First-principles data

- InP (F-43m) with C on 1.56% of the In sites (3.1×10²⁰ cm⁻³), periodic array of neutral dopants, at the undoped r2SCAN+rVV10 lattice, a competing form, site symmetry -43m: r2SCAN (remark: not checked against measurements) energy relative to the preferred configuration with 3m site symmetry 0.21 eV, ⟨d_NN⟩ around C 2.022 Å, deviation of the carbon position from the ideal site 0.00 Å